DFT results

We ran PBEsol on FeHfBa2O6 in Fm-3m, #225 (remark: doubtful) and found that its longitudinal acoustic velocity (polycrystalline average) is 6.374 km s⁻¹, its transverse wave speed cT in a polycrystalline solid is 3.700 km s⁻¹ and its Debye temperature ΘD from the average sound velocity is 525.0 K. When TiHfAl4O10 in Amm2, #38 is calculated with LDA, the theoretical electronic band gap is 3.19 eV. When PtNiCl6 in R-3, #148 is calculated with TASK, the maximum site-projected spin moment is 1.566 Bohr magnetons. We ran AM05 on CsNaSe in P-6m2 and found that its conduction-band effective mass is 0.26 m0. When Zn2AgRu in Fm-3m, #225 is calculated with HSE06, the cell volume per atom is 14.3 A^3/atom. We ran HSE03 on GaNiV in I4mm, #107 and found that its density of states N(E) averaged over approximately EF ± 0.2 eV is 0.542 states/eV per atom and its average band velocity magnitude at EF is 3.433 10⁵ m/s. When Cd5S3SeTe in R3m, #160 is calculated with MACE-MPA-0 (machine-learned potential), the bulk modulus is 43 GPa. We ran LAK on AlNiRuMg in F-43m, #216 and found that its density of states N(E) averaged over approximately EF ± 0.2 eV is 0.358 states/eV per atom and its average band velocity magnitude at EF is 6.548 10⁵ m/s.